Computed values

Formula; System; Method; Remark; Result
V_As–F complex near the Al₂O₃/cation-terminated In₀.₅Ga₀.₅As(001) interface; 2.0 Å deep in In₀.₅Ga₀.₅As, from interface 1 at its cation-terminated top (001) face bordering Al₂O₃; HSE06 hybrid DFT; one site in one model; "net magnetic moment (spin only) in charge state -1 1 μ_B; F–Ga bond length, the shortest bond of the F atom, in charge state -1 1.871 Å; net atomic charge on the F atom from IAO population analysis, charge state -1 -0.52 e; Hirshfeld spin on the main spin-bearing atom, Ga, q = -1 0.30 μ_B"
N_O near the a-HfO₂/a-InGaZn₄O₇ interface; 3-coordinated site (all Hf) in amorphous HfO₂, 0.7 Å away from interface 2; HSE06 hybrid DFT; one site in one model; "net magnetic moment (spin only) in charge state +2 1 μ_B; N–O bond length, the shortest bond of the N atom, in charge state +2 1.339 Å; net atomic charge on the N atom from IAO population analysis, charge state +2 -0.44 e; Hirshfeld spin on the main spin-bearing atom, N, q = +2 0.50 μ_B"
Si vacancy near the interface of coherently strained Si₀.₅Ge₀.₅ on a Si(001) substrate; 4.8 Å from interface 1 into the Si, bonded to 4 Si atoms; HSE06 hybrid DFT; one site in one model; "net magnetic moment (spin only) in charge state +1 1 μ_B; shortest Si-Si distance across the vacancy in charge state +1 3.57 Å; Hirshfeld spin on the main spin-bearing atom, Si, q = +1 0.45 μ_B"
O_N at an interfacial N dangling bond with Si2Ga back-bonds in Si₃N₄ on the polar faces of Al₀.₂₅Ga₀.₇₅N; d = 1.4 Å into a-Si₃N₄ from the metal-polar (0001) Al₀.₂₅Ga₀.₇₅N interface (#1); HSE06 hybrid DFT; "one site in one model; its depth differs with its charge"; "net magnetic moment (spin only) in charge state -2 0.00 μ_B; O–Si bond length, the shortest bond of the O atom, in charge state -2 1.595 Å; net atomic charge on the O atom from IAO population analysis, charge state -2 -0.89 e"
O vacancy with added F near the interface of nitrided SiO2 on the polar faces of 4H-SiC; Si-face (0001) 4H-SiC/nitrided a-SiO₂ interface 1, 0.9 Å on the SiO₂ side; HSE06 hybrid DFT; one site in one model; "net magnetic moment (spin only) in charge state -1 0.00 μ_B; F–Si bond length, the shortest bond of the F atom, in charge state -1 1.667 Å; net atomic charge on the F atom from IAO population analysis, charge state -1 -0.60 e"
O vacancy with added N near the amorphous SiO₂/amorphous InGaZnO₄ interface; 3.1 Å deep in a-InGaZnO₄, measured from interface 2; HSE06 hybrid DFT; one site in one model; "net magnetic moment (spin only) in charge state +3 2 μ_B; N–O bond length, the shortest bond of the N atom, in charge state +3 1.231 Å; net atomic charge on the N atom from IAO population analysis, charge state +3 -0.23 e; Hirshfeld spin on the main spin-bearing atom, N, q = +3 0.99 μ_B"
near-interface Ga dangling bond (N3 backbonds) + SH, SiO₂ on polar GaN; interface 1 (SiO₂ on Ga-polar GaN(0001)), 0.6 Å into the GaN; HSE06 hybrid DFT; "one site in one model; the passivant also bonds to other atoms; its depth differs with its charge"; "net magnetic moment (spin only) in charge state +1 1 μ_B; Hirshfeld spin on the main spin-bearing atom, S, q = +1 0.43 μ_B"
near-interface B_C at a C dangling-bond site (Si_3 back-bonds) in the Al₂O₃ on 4H-SiC(0001) system; depth 1.1 Å in the 4H-SiC, Al₂O₃ on C-face (0001̄), interface 2; HSE06 hybrid DFT; one site in one model; "net magnetic moment (spin only) in charge state +1 1 μ_B; B–Si bond length, the shortest bond of the B atom, in charge state +1 1.919 Å; net atomic charge on the B atom from IAO population analysis, charge state +1 -0.50 e; Hirshfeld spin on the main spin-bearing atom, C, q = +1 0.17 μ_B"
vacant O site near the boundary between HfO₂ and GaAs(110); depth 4.2 Å into a-HfO₂ above interface 1, the upper GaAs(110) face, bonded to 4 Hf; HSE06 hybrid DFT; one site in one model; "net magnetic moment (spin only) in charge state -2 0.00 μ_B; shortest Hf-Hf distance across the vacancy in charge state -2 3.07 Å; Hirshfeld spin on the main spin-bearing atom, Hf, q = -2 0.13 μ_B"
one Br atom on free-standing monolayer h-BN with a vacancy cluster of one N and its three nearest neighbours; at the top of the permeation barrier; HSE06-D3(BJ) on r2SCAN+rVV10 geometries; "bonds of the sheet break open; the top is no saddle, but the path's highest minimum"; "total m_spin 1 μ_B; maximum magnitude of an atomic moment opposed to the main moment, PAW-sphere integrated 0.59 μ_B; m_max in the PAW sphere 0.60 μ_B; calculated electronic bandgap at the Gamma point (periodic sheet, 68 atoms) 2.02 eV"
P_Si at a Si dangling-bond site backed by three Si atoms near the Si(001)/HfSiO₄ interface; d = 0.6 Å into Si, interface 2: lower Si(001)/HfSiO₄; HSE06 hybrid DFT; one site in one model; "net magnetic moment (spin only) in charge state 0 0.00 μ_B; P–Si bond length, the shortest bond of the P atom, in charge state 0 2.285 Å; net atomic charge on the P atom from IAO population analysis, charge state 0 -0.27 e"
one F atom on free-standing graphene with a four-atom hole (one C and its three neighbours) whose 6 rim atoms each carry one H; in its deepest site; rev-vdW-DF2 on r2SCAN+rVV10 geometries; -; total m_spin 1 μ_B